Crystal & Symmetry & Case & Theory & Remark & Result \\
\hline
half-Heusler NbRuSb & F-43m & germanium replacing antimony, at the defect's most favorable μ limit & r2SCAN with HSE06 band edges & - & defect formation energy ΔH_D,q (q = 0, E_F = E_V) 0.96 eV; defect formation energy ΔH_D,q (q = -1, E_F = E_V) 0.97 eV \\
ordered Cd0.5Zn0.5Se & Pmn2_1 & cadmium self-interstitial, at the defect's most favorable μ limit & r2SCAN+rVV10 with HSE06 band edges & further charges may be stable & defect formation energy ΔH_D,q (q = +2, E_F = E_V) -0.56 eV; defect formation energy ΔH_D,q (q = +1, E_F = E_V) 0.78 eV; defect formation energy ΔH_D,q (q = 0, E_F = E_V) 2.37 eV \\
FeAl3 & P4_2/mnm & carbon replacing aluminum, 4c position, (x, y, z) = (0, 0.5, 0), growth chemical potentials minimizing the defect's E_form & r2SCAN with HSE06 band edges & - & defect formation energy ΔH_D,q (q = +1, E_F = E_V) 2.75 eV; defect formation energy ΔH_D,q (q = 0, E_F = E_V) 3.40 eV; defect formation energy ΔH_D,q (q = -1, E_F = E_V) 4.36 eV \\
YSbSe3 & P2_1/m & tin replacing antimony, at the defect's most favorable μ limit & r2SCAN+rVV10 with HSE06 band edges & - & defect formation energy ΔH_D,q (q = +1, E_F = E_V) 0.32 eV; defect formation energy ΔH_D,q (q = 0, E_F = E_V) 0.44 eV; defect formation energy ΔH_D,q (q = -1, E_F = E_V) 0.76 eV \\